r2SCAN meta-GGA predicts that an In atom (bonded to 5 O at 2.04 to 2.30 Å) in InGaZnO4 in a low-density amorphous state at 5.53 g/cm³ (quenched, defect-free, sample ID 1) (remark: such values missed their lab check, which had only other elements; a learned potential made the glass) has a C_Q(¹¹⁵In) of -283 MHz and a ηQ of 0.87.